First-principles data

Within r²SCAN, AsCs2H4O8P in Pm is found to have an average distance from P to its 4 nearest neighbors of 1.546 Å and an average distance from As to its 4 nearest neighbors of 1.691 Å.
Within PBEsol, Al4AsP3 in Cm is found to have a static dielectric constant ε0 of 10.8.
Within PBEsol, the (001) surface of α-PbF2 in Pnma (11.5 Å film) is found to have an ionization energy of 6.33 eV.
A two-dimensional structure of SbScSe2Te in R3m (1 monolayer) was studied in PBE+D3(BJ), where its energy of cleavage equals 0.49 J/m².
Within PET-OMAD-S (machine-learned potential), AlBNP in Pmc21 is found to have an enthalpy of formation of -0.64 eV atom⁻¹.
A neutral Sc-site vacancy in Ga2Ge2ScZr in Amm2 (36 atoms per supercell, pure elements as reference) was studied in PET-OMat-S (machine-learned potential), where its formation enthalpy equals 2.68 eV.
an As2CdO6(11-20) slab in P-31m (film 4.9 angstroms in thickness) was studied in PET-MAD-S 1.6 (machine-learned potential), where its γ_surf equals 0.87 J/m².
A neutral In vacancy (next to 10 In and 2 Sn) in In5Sn in R32 (under +2% of biaxial strain in the (0001) plane, 24-atom cell, Sn-rich) was studied in SevenNet-l3i5 (machine-learned potential), where its formation enthalpy equals 0.16 eV.